Ir(CH3)F5 + Al(CH3)3 → Ir(CH3)2F4 + Al(CH3)2F (gas-phase ligand exchange) by PBE0-D3(BJ)//ωB97X-D3(BJ) (remark: not checked against measurements; strong spin-orbit coupling is left out) → heat of reaction ΔH at 298 K -274.2 kJ mol⁻¹
the gas-phase oxidative addition CoH(PF3)3 + SiH2Cl2 → CoH2(SiHCl2)(PF3)3 by ωB97M-V//ωB97X-D3(BJ) (remark: this method missed its lab check on transition metals' reaction enthalpies) → heat of reaction ΔH at 298 K -132.7 kJ mol⁻¹, Gibbs free energy of reaction at 100 °C and 1 bar -59.7 kJ mol⁻¹, Gibbs free energy of reaction at 200 °C and 1 bar -39.6 kJ mol⁻¹, Gibbs free energy of reaction at 300 °C and 1 bar -19.5 kJ mol⁻¹, Gibbs free energy of reaction at 400 °C and 1 bar 0.5 kJ mol⁻¹
TiH2F2 + SiH4 → TiH3F + SiH3F (gas-phase ligand exchange) by ωB97M-V//ωB97X-D3(BJ) (remark: not checked against measurements) → heat of reaction ΔH at 298 K 106.1 kJ mol⁻¹, Gibbs free energy of reaction at 100 °C and 1 bar 102.9 kJ mol⁻¹, Gibbs free energy of reaction at 200 °C and 1 bar 102.0 kJ mol⁻¹, Gibbs free energy of reaction at 300 °C and 1 bar 101.1 kJ mol⁻¹, Gibbs free energy of reaction at 400 °C and 1 bar 100.2 kJ mol⁻¹
the gas-phase ligand exchange Rh(CH2CHCH2)3 + Zn(C2H5)2 → Rh(CH2CHCH2)2(C2H5) + Zn(CH2CHCH2)(C2H5) by ωB97M-V//ωB97X-D3(BJ) (remark: not checked against measurements) → heat of reaction ΔH at 298 K 57.3 kJ mol⁻¹, Gibbs free energy of reaction at 100 °C and 1 bar 50.5 kJ mol⁻¹, Gibbs free energy of reaction at 200 °C and 1 bar 49.2 kJ mol⁻¹, Gibbs free energy of reaction at 300 °C and 1 bar 47.8 kJ mol⁻¹, Gibbs free energy of reaction at 400 °C and 1 bar 46.6 kJ mol⁻¹